Computed values

compound & case & method & remark & adsorbate-induced shift in the spin moment of the FM slab [μB per molecule] \\
\hline
bare Ni(111) surface & ordered monolayer of the phosphonic acid C11H25O3P (R-PO(OH)2 → RPO3H* + ½ H2, R = undecyl), 4.81 molecules per nm², 1 per cell & r²SCAN+rVV10 on rev-vdW-DF2 geometries & not checked against measurements; uncertain by about 0.2 μB & 0.1 \\